First-principles data

## HfOF2 (amorphous), reaction Hf(CH3)3* + F* → Hf vacancy + HfF(CH3)3(g) at a top Hf atom (originally bonded to 6 F), A = 1.39 nm² per surface cell
ωB97M-V//r²SCAN+rVV10 results
remark: not checked against measurements; one site of one small amorphous model
E_des(etch product): 2.63 eV

## surface-fluorinated bixbyite In2O3(111) (F coverage: 3.4 atoms/nm²), reaction InH3* → In vacancy + InH3(g) at a top In atom (originally bonded to 3 O and 3 F), A = 1.78 nm² per surface cell
r²SCAN+rVV10 results
remark: not checked against measurements; a state may be metastable
E_des(etch product): 2.99 eV

## fluorinated wurtzite ZnO (10-10) surface with an F coverage of 11.9 nm⁻², reaction Zn(N2H4)* + 2 F* → Zn vacancy + ZnF2(N2H4)(g) at a top Zn atom (originally bonded to 4 F and 1 O), A = 1.34 nm² per surface cell
RPBE//r²SCAN+rVV10 results
remark: not checked against measurements; the surface is metastable, as it has a lower form
E_des(etch product): 1.15 eV

## ScF3(100) at its fivefold site, reaction Sc(NMe2)2* + F* → Sc vacancy + ScF(NMe2)2(g) at a top Sc atom (originally bonded to 5 F), 1.62 nm² cell
RPBE//r²SCAN+rVV10 results
remark: not checked against measurements; a state may be metastable; the vacancy's form may be peculiar to r2SCAN+rVV10
E_des(etch product): 3.17 eV

## surface-fluorinated bixbyite Y2O3(111) (F coverage: 3.1 atoms/nm²), reaction Y(acac)2* + F* → Y vacancy + YF(acac)2(g) at a top Y atom (originally bonded to 3 O and 3 F), A = 1.94 nm² per surface cell
RPBE//r²SCAN+rVV10 results
remark: not checked against measurements; a state may be metastable
E_des(etch product): 2.86 eV

## (001) surface of SnF4, reaction Sn(hfac)4* → Sn vacancy + Sn(hfac)4(g) at a top Sn atom (originally bonded to 6 F), A = 1.65 nm² per surface cell
r²SCAN+rVV10 results
remark: not checked against measurements; a state may be metastable
E_des(etch product): 1.68 eV

## (10-10) surface of LaCl3, reaction La(PMe3)* + 3 Cl* → La vacancy + LaCl3(PMe3)(g) at a top La atom (originally bonded to 8 Cl), A = 1.96 nm² per surface cell
rev-vdW-DF2//r²SCAN+rVV10 results
remark: not checked against measurements
E_des(etch product): 4.51 eV

## α-AlF3(01-12) at the pentacoordinated surface site, reaction Al(Me2amd)2* + F* → Al vacancy + AlF(Me2amd)2(g) (Me2amd = N,N'-dimethylacetamidinate) at a top Al atom (originally bonded to 5 F), A = 1.92 nm² per surface cell
HSE06-D3(BJ)//r²SCAN+rVV10 results
remark: not checked against measurements; a state may be metastable
E_des(etch product): 4.36 eV